Computed values

Formula & Space group & Case & Method & N(E) within ~0.2 eV of E$_F$ [states/eV per atom] \\
\hline
Hf$_5$C$_2$N$_3$ & R$\bar{3}$m & - & r2SCAN & 0.219 \\
AuInSe2 & R3m & sheet, 2 layers & PBE+D3 & 0.149 \\